Calculated properties

We ran HSE06 on an isolated sheet of Bi₂Ga₂Sb₂Te₉ (C2/m) (2L) and found that its calculated smallest direct gap is 0.627 eV. When F₆PbZr (Cmme) is calculated with r2SCAN, the calculated smallest direct gap is 5.625 eV. We ran HISS on Cd₅SSe₄ (I4̄m2) and found that its calculated smallest direct gap is 1.957 eV. When the (112̄0) surface plane of BGaN₂ (P3m1) (7.2 Å thick) is calculated with HSE06, the calculated smallest direct gap is 3.329 eV.